[PBEsol+DMFT] hexagonal Pd5Co [P-6m2, no. 187], under biaxial strain of +1.6% in the (0001) plane: largest persistent d-electron local moment in the paramagnet = 1.886 μB, maximum equal-time d-shell moment = 2.050 μB
[BEEF-vdW] hexagonal SnPt, under biaxial strain of +2.25% in the (11-20) plane: calculated band gap = 0.00 eV; vs measured: unstrained SnPt (B8_1, P63/mmc): band gap 0 eV (a metal, no gap)
[MACE-MPA-0 (machine-learned potential)] orthorhombic BiAgSb2Te4 [Pmmm, no. 47]: cell volume per atom = 31.1 Å3/atom
[r²SCAN] 4H-Ag, under uniaxial strain of -3% in the [0001] direction, other dimensions fixed: electronic density of states near the Fermi level (within about 0.2 eV) = 0.261 states/eV per atom, ⟨v_F⟩ = 14.30 10⁵ m/s
[MACE-MPA-0+D3(BJ) (machine-learned potential)] TeAsI [C2]: G_VRH = 12.17 GPa, Young's modulus (Voigt–Reuss–Hill average) = 31.59 GPa, ω_max(Γ) of the simulation cell = 218.8 cm⁻¹, ΔE relative to the P21/m configuration = 57.01 meV/atom, Poisson's ratio ν_H in the Hill approximation = 0.298
[PBEsol] Hf2Re3Fe [R-3m]: cell volume per atom = 16.1 Å3/atom
[rev-vdW-DF2] tetragonal MnRbP [P4/nmm, no. 129]: net magnetic moment μ = 0.00 μ_B/atom
[PET-OMat-S (machine-learned potential)] tetragonal AlNi7Ge2 [I4/mmm, no. 139]: G_VRH = 53.96 GPa, Young's modulus (Voigt–Reuss–Hill average) = 145.6 GPa, C11 = 204.9 GPa, C12 = 129.8 GPa, C13 = 146.9 GPa, C33 = 193.4 GPa
[r²SCAN] tetragonal InPt6Mn [P4/mmm, no. 123], sheared by +1.8% between the [110] and [001] axes: mean nearest-neighbour (NN) spacing = 2.759 Å, minimum first-shell coordination distance d_min of Pt = 2.743 Å, distance from platinum to the furthest atom in its first coordination sphere = 2.876 Å
[r²SCAN] hexagonal Zn6Ba5 [P-6m2, no. 187]: bulk modulus B = 23 GPa
[rev-vdW-DF2] trigonal S [P3_221, no. 154], (11-20)-plane biaxial strain: +4.5%, cell clamped out of plane (remark: doubtful: it relaxed to a cell whose proportions differ from the given one's by over 8%): hole effective mass (harmonic mean over directions) = 1.377 m_e, strain energy E_s = 21.41 meV/atom, mean in-plane stress σ_∥ (positive = tensile) = 2.972 GPa
[BLYP] tetragonal Ga2In4Sb3As3 [P-4m2, no. 115]: calculated band gap = 0.00 eV
[r²SCAN] RbBrF2 [R-3m], on the lattice of CsBrF2: C33 = 10.64 GPa, C44 = 0.56 GPa, Poisson's ratio ν_H in the Hill approximation = 0.350
[r²SCAN] tetragonal Al2Ga2Lu [I4/mmm, no. 139], under biaxial strain of +1% in the (001) plane: calculated band gap = 0.00 eV
[r²SCAN] trigonal ZnMg5Se3Te3 [P3m1, no. 156], under biaxial strain of +0.75% in the (11-20) plane: cell volume per atom = 29.3 Å3/atom
[PBEsol] orthorhombic ZnSiO3 [Pnma, no. 62]: lowest ω_opt(Γ) (< 0 if imaginary) = 138.1 cm⁻¹, average ε_∞ = 4.070, lowest photon energy hν with α ≥ 10 μm⁻¹ = 5.467 eV, reflectance (589 nm) = 11.72 %, optical constant n at 589 nm = 2.041, 589 nm extinction coefficient = 0.000; vs measured: ZnSiO3 (amorphous): refractive index 1.65 (at 589 nm)
[r²SCAN] Nb2Ti3V4 [P-3m1], +2% biaxial strain in the (0001) plane: cell volume per atom = 15.9 Å3/atom
[LDA] trigonal PdRbCsSi2 [P3m1, no. 156]: calculated lowest direct band-gap energy E_dir = 0.376 eV
[HSE06+D3(BJ)] Lu2GeBr2 [P-3m1] (remark: doubtful: it includes the strain energy of another functional's geometry): heat of formation = -1.68 eV per atom
[HSE06] monoclinic Au2GeSe3 [Cm, no. 8]: calculated band gap = 0.00 eV
[GW (G₀W₀@r2SCAN)] Cd4ZnSTe4 [R3m]: calculated lowest direct band-gap energy E_dir = 1.240 eV
[PBEsol] trigonal VLiNaF6 [P312, no. 149]: heat of formation = -2.88 eV per atom
[r²SCAN] Fe5Pt3 [I-4m2]: electronic density of states near the Fermi level (within about 0.2 eV) = 0.721 states/eV per atom, spin polarization around the Fermi energy = -68.69 %, maximum spin magnetic moment on a single atom = 3.160 μB
[PBEsol] RuRh4Ni5 [P3m1], +2.25% biaxial strain in the (0001) plane, other dimensions held: electronic density of states near the Fermi level (within about 0.2 eV) = 1.737 states/eV per atom, spin polarization around the Fermi energy = -36.00 %, maximum spin magnetic moment on a single atom = 0.810 μB, strain energy E_s = 21.71 meV/atom, mean in-plane stress σ_∥ (positive = tensile) = 11.74 GPa